DFT (PBE) gives Si4TaTi2V [Pmmm, #47] ((001) in-plane biaxial strain of -3.6%) a density of states N(E) averaged over approximately E_F ± 0.2 eV of 0.564 states/eV per atom, a ΔE vs. the undeformed cell of 20.29 meV/atom and an average in-plane stress (σ_xx + σ_yy)/2 (tensile > 0) of -6.211 GPa.

rev-vdW-DF2 gives Cu2PbS5Sn [P3m1, #156] (external pressure of 0.5 GPa) a density of states N(E) averaged over approximately E_F ± 0.2 eV of 0.691 states/eV per atom.